trigonal La₃GeS₂ [P3̄m1, no. 164] | DFT (PBEsol) | incompressibility: 73 GPa